DFT results

crystal  symmetry  case  functional  calculated smallest direct gap [eV]
C6H8Cl2N2Ni  P2/c  at 6 GPa  HSE06  3.603